- tetragonal MgPtGa (I4mm): DFT-r2SCAN a-axis length 3.331 Å, c lattice constant 8.505 Å, volumetric mass density 10.18 g cm⁻³, ⟨d$_{NN}$⟩ 2.693 Å, shortest interatomic distance involving Pt 2.679 Å
- tetragonal PdNiSn (P4/nmm): DFT-r2SCAN ΔH$_{f}$ -0.29 eV atom⁻¹
- MgHf2Ni4Al (P-3m1): M06-SX density of states within about 0.2 eV of the Fermi energy 0.366 states/eV per atom
- tetragonal Zr$_{8}$Ni (I4/mmm): EAM (force field) (remark: doubtful: it relaxed to a cell whose proportions differ from the given one's by over 8%) bulk modulus B$_{0}$ 106 GPa